At the SevenNet-l3i5 (machine-learned potential) level, TiSiC2 in P63mc (-1.5% uniaxial strain along [1-100]) shows a V/N of 11.8 Å³/atom.